DFT results

Task: estimate the HSEsol result for LaRu2Sb2 (I4/mmm).
Answer: theoretical band gap 0.00 eV

Experiment gives AlN (P63mc) a band gap of 6.2 eV (2H, 300 K).
Task: estimate the LDA result for wurtzite AlN.
Answer: theoretical band gap 4.26 eV

Q: What does GLLB-SC give for AlBP2 (R3m, rhombohedral) (+3.6% shear, axes [1-100] and [0001])?
A: The theoretical band gap is 0.97 eV.

Q: What does HSE06 give for HfAuIn (F-43m, cubic) (under biaxial strain of +2% in the (001) plane, other dimensions fixed)?
A: The theoretical band gap is 0.52 eV.